DFT results

| crystal | symmetry | case | method | remark | result |
|---|---|---|---|---|---|
| (010)-oriented Sr4O3F2 surface | C2/m | d_slab = 5.4 Å | HSEsol | - | calculated band gap 2.56 eV |
| PdRhSe3 | R-3 | point defect Vac_Rh[0], 30-atom supercell, referenced to the pure elements | GGA-PBEsol | - | defect formation enthalpy ΔH_f 1.35 eV |
| (10-10)-oriented Hf3Zr3GaBi2 surface | P-62m | d_slab = 13.2 Å | r²SCAN | - | specific surface energy 1.49 J m-2 |
| CsRbCd2P2 | P-3m1 | C substituting for P, 1 in 8 | r2SCAN+rVV10 | doubtful: the moment doesn't fit the electron count, so bands are partly filled on this k-mesh | net spin magnetisation per cell 0.545 Bohr magnetons; maximum atom-resolved spin moment 0.142 Bohr magnetons |
| molybdenum ditelluride | P-6m2 | sheet, number of layers: 4 | EV93 | - | harmonic average of the effective mass of holes over crystal directions 0.659 m_e |
| (001)-oriented Fe4Pt3Pd2 surface | C2/m | d_slab = 7.7 Å | GGA-PBEsol | - | density of states N(E) averaged over approximately E_F ± 0.2 eV 0.945 states/eV per atom; degree of spin polarisation around E_F -59.55 %; maximum atom-resolved spin moment 3.185 Bohr magnetons |
| lanthanum titanium trioxide | R-3c | point defect Cl_O, substitution level 1/18 | HSE | - | density of states N(E) averaged over approximately E_F ± 0.4 eV 0.211 states/eV per atom |
| In3GaAl2AsP5 | Cm | - | r²SCAN | - | cell volume per atom 23.3 Å^3/atom |
| (100)-oriented Ba2Sr2P2O surface | I4/mmm | d_slab = 9.6 Å | sX-LDA | - | CBM depth below vacuum 1.68 eV |
| (101)-oriented eta-manganese(II) nitride surface | - | d_slab = 10.9 Å | PET-OMat-S (machine-learned potential) | not the ground state | specific surface energy 1.54 J m-2 |
| BeHg3TeS3 | Amm2 | - | r2SCAN50 | - | calculated band gap 3.22 eV |
| Co6NiCu3 | P3m1 | point defect Pd_Cu (site 1 of 3), with 16.7% palladium | HSE03 | - | density of states N(E) averaged over approximately E_F ± 0.4 eV 0.363 states/eV per atom; degree of spin polarisation around E_F -33.33 %; net spin magnetisation per cell 25.82 Bohr magnetons; maximum atom-resolved spin moment 2.160 Bohr magnetons |
| In4AlP3Sb2 | I-4m2 | point defect Ga_In (next to 4 P), substitution level 1/12 | GGA-PBEsol | doubtful: it relaxed to a cell whose proportions differ from the given one's by over 8% | substitution energy E_sub -0.16 eV |
| SrPtCuGa2 | Cmme | point defect Sn_Ga (5-fold site), substitution level 1/12 | GGA-PBEsol | - | density of states N(E) averaged over approximately E_F ± 0.4 eV 0.477 states/eV per atom |
| TaW3S2Se6 | P3m1 | - | DFT-LDA | - | density of states N(E) averaged over approximately E_F ± 0.4 eV 0.204 states/eV per atom |
| CaPd2GeSi | P4/nmm | neutral Ca vacancy, 30-atom cell, from the pure elements | HSE | doubtful: it includes the strain energy of another functional's geometry | defect formation enthalpy ΔH_f 3.47 eV |